{"formula": "SnSi3C (11-20)", "sg": "R3m, no. 160", "case": "7.4 Å film", "xc": "PET-OMat-S (machine-learned potential)", "γ_surf [J/m2]": 0.75}